Simulation summary

When AlNi2YSr2O7 in Ima2, #46 is calculated with r²SCAN+U, the Y 4d PDOS per atom integrated over occupied states is 1.2, the centroid of the occupied Y 4d PDOS (E_VBM = 0) is -3.45 eV, the Ni 3d PDOS per atom integrated over occupied states is 8.2, the centroid of the occupied Ni 3d PDOS (E_VBM = 0) is -3.40 eV, the Al 3p PDOS per atom integrated over occupied states is 0.7 and the centroid of the occupied Al 3p PDOS (E_VBM = 0) is -4.56 eV.
When FeCe8S17 in C2/m, #12 is calculated with r²SCAN, the net magnetic moment μ is 0.00 Bohr magnetons per atom.
When LiKSeF6 in P312, #149 is calculated with r²SCAN, the effective hole mass parallel to the ab plane is 16 mₑ.
We ran r²SCAN+U+rVV10 shifted to the HSE06 gap on KIn2TiCl6 in P-1 and found that its calculated absorption onset relative to the band gap is 0.26 eV, its absorption threshold for vertical transitions at α = 10 μm⁻¹ is 3.56 eV, its direct optical absorption coefficient α at λ = 589 nm is 0.00 per μm and its ideal PCE at 0.5 μm absorber thickness (direct transitions only) is 4.7 %.
When GaZn2Mg in Cmcm, #63 is calculated with r²SCAN, the magnitude of the Zn quadrupole coupling constant is 6.37 MHz, the highest pure quadrupole resonance frequency of zinc is 1.83 MHz, the gallium electric field gradient (V_zz) is -1.89 ×10²¹ V/m², the (V_xx − V_yy)/V_zz at the Ga site is 0.71, the magnitude of the Ga quadrupole coupling constant is 7.83 MHz and the highest pure quadrupole resonance frequency of gallium is 4.23 MHz.
We ran r²SCAN+rVV10 shifted to the HSE06 gap on C21H16N2O in Cc and found that its calculated absorption onset relative to the band gap is 0.00 eV, its absorption threshold for vertical transitions at α = 10 μm⁻¹ is 2.27 eV, its direct optical absorption coefficient α at λ = 589 nm is 0.00 per μm and its ideal PCE at 0.5 μm absorber thickness (direct transitions only) is 16.7 %.
We ran r²SCAN on LaFr3F6 in C2/m, #12 and found that its average QTAIM atomic volume of Fr is 43.0 Å3, its average QTAIM atomic volume of La is 19.2 Å3 and its average QTAIM atomic volume of F is 19.6 Å3.
We ran r²SCAN on Ga2ZnTi3 in P4/mmm, #123 and found that its zinc electric field gradient (V_zz) is -4.70 ×10²¹ V/m², its (V_xx − V_yy)/V_zz at the Zn site is 0.00, its magnitude of the Zn quadrupole coupling constant is 13.9 MHz, its highest pure quadrupole resonance frequency of zinc is 4.16 MHz, its gallium electric field gradient (V_zz) is -8.91 ×10²¹ V/m² and its (V_xx − V_yy)/V_zz at the Ga site is 0.00.
We ran r²SCAN on Bi2AgPd6 in C2/m, #12 and found that its absorption cross section per unit volume of a small sphere in water from 400 to 700 nm is 18 μm²/μm³ and its absorption cross section per unit volume of a small sphere in water from 700 to 1350 nm is 5.3 μm²/μm³.
When Ni2CoTi in P4/mmm, #123 is calculated with r²SCAN, the partial DOS of Ti 3d states at E_F per eV and Ti atom is 0.11, the partial DOS of Co 3d states at E_F per eV and Co atom is 0.68 and the partial DOS of Ni 3d states at E_F per eV and Ni atom is 0.41.
We ran r²SCAN on ZnNiCa2 in Amm2, #38 and found that its reflection dip wavelength λ_dip is 470 nm and its reflectance at the local minimum of the reflection spectrum is 56 %.
We ran r²SCAN+rVV10 on C7H10N6O8 in C2/c, #15 and found that its electron density-of-states effective mass is 6.2 mₑ, its CB effective density of states at room temperature is 3.9e+20 cm^-3, its energy separation between the two lowest conduction bands is 0.15 eV, its effective mass of a hole (m*_h) is 7.0 mₑ, its density of states effective mass of holes is 8.0 mₑ and its hole effective density of states (Nv) at room temperature is 5.6e+20 cm^-3.
We ran r²SCAN+rVV10 on BaIn2Te4 in P4/nbm and found that its average QTAIM atomic volume of Ba is 29.3 Å3, its average QTAIM atomic volume of In is 22.2 Å3 and its average QTAIM atomic volume of Te is 45.7 Å3.
When AcGeMoO6 in P312, #149 is calculated with r²SCAN+U, the E_f is -2.55 eV/atom.
When Al2CuIr2MnTi2 in P-4m2, #115 is calculated with r²SCAN, the Ti 3d PDOS per atom integrated over occupied states is 2.9, the centroid of the occupied Ti 3d PDOS (E_F = 0) is -2.60 eV, the Mn 3d PDOS per atom integrated over occupied states is 6.1, the centroid of the occupied Mn 3d PDOS (E_F = 0) is -1.26 eV, the Ir 5d PDOS per atom integrated over occupied states is 8.1 and the centroid of the occupied Ir 5d PDOS (E_F = 0) is -3.60 eV.
When ScLiCs2As2 in Ibam, #72 is calculated with r²SCAN+rVV10, the electron density-of-states effective mass is 0.70 mₑ, the CB effective density of states at room temperature is 1.5e+19 cm^-3, the energy separation between the two lowest conduction bands is 0.33 eV, the effective mass of a hole (m*_h) is 0.94 mₑ, the density of states effective mass of holes is 1.8 mₑ and the hole effective density of states (Nv) at room temperature is 6.2e+19 cm^-3.